Calculated properties

* orthorhombic LaTaO4: optPBE-vdW (remark: doubtful: it includes the strain energy of another functional's geometry) formation energy -3.49 eV per atom
* La2Si2O7 in P21, No. 4: SCAN+rVV10 (remark: doubtful) hole mass (harmonic mean over directions) 2.791 m_e
* Fe3PtSi4 in R3, No. 146: LAK magnetic moment 0.27 μB per atom
* Ba2ZnSeO6 in Fm-3m, No. 225: SevenNet-0 (machine-learned potential) volume 13.3 Å³ per atom
* FeCo2Ir2ZnGa2 in P4mm: BEEF-vdW magnetic moment 0.60 μB per atom
* TiNbMoAl2 in P-1, +1% uniaxial strain along [001]: r2SCAN volume 16.2 Å³ per atom
* HgMg2Te3 in Imm2, No. 44: r2SCAN lowest optical phonon at the zone centre (negative if imaginary) 30.68 cm⁻¹
* C12H4F4At2O2 in P-1, No. 2: HSE06+D3(BJ) (remark: doubtful) electron effective mass 3.24 electron masses
* CrSn2 in P6222, No. 180, +1.5% biaxial strain parallel to (0001): optB88-vdW density of states within about 0.2 eV of the Fermi level 0.718 states/eV per atom, spin polarisation near the Fermi level 7.28 %, largest spin moment on one atom 2.709 μB
* ordered Sc0.2In0.4Ga0.4N in R3m, No. 160: PET-OMat-S (machine-learned potential) shear modulus (Hill average) 60.89 GPa, Young's modulus (Hill average) 158.8 GPa, elastic constant C11 229.3 GPa, elastic constant C12 87.66 GPa, elastic constant C13 76.45 GPa, elastic constant C33 276.5 GPa
* CsAlAsH in P3m1, No. 156, +1.6% biaxial strain parallel to (0001): GW (G0W0 from PBE) theoretical band gap 2.50 eV
* InPF6 in R-3: PBEsol formation energy -2.42 eV per atom
* MnNi7 in Im-3m: HSE06 density of states within about 0.2 eV of the Fermi level 0.254 states/eV per atom, spin polarisation near the Fermi level 29.47 %, largest spin moment on one atom 3.943 μB
* Hf2SnS4Se2 in P3m1, No. 156: r²SCAN+D3(BJ) hole mass (harmonic mean over directions) 0.341 m_e
* C8H9NOS in P-1, No. 2: LDA (remark: doubtful) hole mass (harmonic mean over directions) 3.542 m_e
* LuMn2Sn2 in I4/mmm, No. 139, -1.5% biaxial strain parallel to (100): r2SCAN (remark: not the ground state) theoretical band gap 0.00 eV
* NbB2 in P6/mmm, on the lattice of CrB2: LDA+SOC density of states within about 0.2 eV of the Fermi level 0.216 states/eV per atom, mean Fermi velocity 11.08 10⁵ m/s
* MgScAl6 in P4/mmm, -0.5% biaxial strain in the (001) plane: WC theoretical band gap 0.00 eV
* Mg2La2Sb2O in I4/mmm: r2SCAN bulk modulus 72 GPa
* Fr2KGaCl6 in Fm-3m, No. 225: HSE06 density 3.988 g/cm³, mean distance to the nearest neighbour 2.742 Å, lattice constant a 10.85 Å, mean distance from the Ga site to its 6 nearest neighbours 2.381 Å
* TiCo2 in I41/amd, No. 141: PBEsol formation energy -0.35 eV per atom
* hcp Co: PBEsol density of states within about 0.2 eV of the Fermi level 0.851 states/eV per atom, spin polarisation near the Fermi level -62.50 %, shear modulus (Hill average) 120.1 GPa, Young's modulus (Hill average) 309.9 GPa, elastic constant C11 412.9 GPa, elastic constant C12 195.0 GPa; vs measured: shear modulus 76.4 GPa (hcp), Young's modulus 206 GPa (hcp), C11 307 GPa (hcp, 298 K), C12 165 GPa (single crystal, 298 K)
* NaSrHfNbO6 in P4/nmm, No. 129: SCAN theoretical band gap 1.51 eV
* V2IrRh in Cmmm: HSE06 density of states within about 0.2 eV of the Fermi level 0.226 states/eV per atom